DFT results

Task: estimate the DFT-PBE result for NaCuClI (space group R3m, #160) (under an applied pressure of 2 GPa) (remark: doubtful).
Answer: mean bond length between the Cu site and its 6 nearest neighbours 2.810 Å